Computed values

α-cristobalite SiO2(101) with 4.9 single silanols per nm², band of the O-H stretch of OH bonded to Si (one mode per cell) at the reacting site after the step O-Ru(C5H5)* + H2O → O-Ru(OH)* + CpH (earlier: RuCp2 binds at O-H and loses Cp as CpH), 1.6 nm² cell | rev-vdW-DF2 (remark: the product may have lower forms) | mean length of the stretching bonds 0.973 Å
otherwise H-covered Si0.25Ge0.75(001)-2×1, band of the antisymmetric B-H stretch of BH2 bonded to two Si (one mode per cell) at the reacting site after the step B2H6(g) → BH3* + BH3(g) (at the two atoms of one dimer (bare Si and bare Si)), 2.5 nm² cell | DFT (PBEsol) (remark: the product may have lower forms) | mean length of the stretching bonds 1.211 Å
β-Si₃N₄(0001) covered with NH₂ (6.0 nm⁻²) and NH (6.0 nm⁻²), band of the Si-N stretch of NH2 bonded to Si (the higher in wavenumber of 2 such; 2 modes per cell) at the reacting site after the step N-H* + Hf(NMe2)4 → N-Hf(NMe2)3* + HNMe2, in-plane cell area of 1.5 nm² | r²SCAN+rVV10 (remark: the product may have lower forms) | mean length of the stretching bonds 1.716 Å | Cartesian force constant between the bond's two atoms (along the bond) 21.4 eV/Å² | share of the named motion in the band 74 %
bare molybdenum (110) substrate, band of the symmetric Si-C stretch of CH3 bonded to Mo and Si (one mode per cell) at the reacting site after the step SiHMe3 → SiMe3* + H*, in-plane cell area of 1.1 nm² | r²SCAN+rVV10 (remark: the product may have lower forms) | mean length of the stretching bonds 1.917 Å | Cartesian force constant between the bond's two atoms (along the bond) 10.1 eV/Å²
Ir(111), with a quarter layer of O in fcc hollows (2×2), band of the C-H stretch of CH2 bonded to two C (the 3rd highest in wavenumber of 3 such; one mode per cell) at the reacting site after the step Ru(EtCp)2 → C14H17Ru* + H* (Ru(EtCp)2 dissociates at a C-H bond of an ethyl's CH3), 1.0 nm² cell | r²SCAN+rVV10 (remark: the product may have lower forms) | mean length of the stretching bonds 1.113 Å | Cartesian force constant between the bond's two atoms (along the bond) 23.6 eV/Å²
hydroxylated monoclinic HfO₂(1̄11) slab carrying 2.3 bridging and 2.3 terminal OH groups per square nanometer, band of the O-H stretch of OH bonded to two Hf (3 modes per cell) at the reacting site before the step O-H* + O-Hf(OH)3* → (O)2Hf(OH)2* + H2O (earlier: HfCl4 binds at O-H and loses Cl as HCl, then H2O replaces the grafted group's Cl with OH, releasing HCl (three times)), in-plane cell area of 1.3 nm² | r²SCAN+rVV10 | mean length of the stretching bonds 0.965 Å | Cartesian force constant between the bond's two atoms (along the bond) 47.9 eV/Å²
OH-terminated amorphous InGaZnO₄ (6.9 OH nm⁻²), band of the W-F stretch of F bonded to W (one mode per cell) at the reacting site after the step O-WF5* + H2O → O-WF4(OH)* + HF (earlier: WF6 binds at O-H and loses F as HF), in-plane cell area of 1.2 nm² | DFT (PBEsol) (remark: one small patch, and a learned potential made the glass; the product may have lower forms) | mean length of the stretching bonds 1.913 Å
fully passivated Si(100)-2×1 with one OH on each dimer atom along one side of the row and one H on each along the other, band of the Si-H stretch of SiH bonded to three Si (one mode per cell) at the reacting site before the step O-H* + O-HfCl3* → (O)2HfCl2* + HCl (earlier: HfCl4 binds at O-H and loses Cl as HCl), in-plane cell area of 1.2 nm² | r²SCAN+rVV10 | mean length of the stretching bonds 1.488 Å | Cartesian force constant between the bond's two atoms (along the bond) 16.5 eV/Å²
bare ruthenium (0001) substrate, band of the Si-Cl stretch of Cl bonded to Si (mixed with the Ru-Si stretch of Si bonded to three Cl and Ru; one mode per cell) at the reacting site after the step SiCl4 → SiCl3* + Cl*, in-plane cell area of 1.0 nm² | DFT (PBEsol) (remark: the product may have lower forms) | mean length of the stretching bonds 2.064 Å
bare copper (111) substrate, band of the antisymmetric N-C stretch of CH3 bonded to N (mixed with the rock of CH3 bonded to N; the higher in wavenumber of 2 such; one mode per cell) at the reacting site after the step SiMe3(NMe2) → SiMe3* + NMe2*, in-plane cell area of 0.9 nm² | rev-vdW-DF2 (remark: the product may have lower forms) | mean length of the stretching bonds 1.469 Å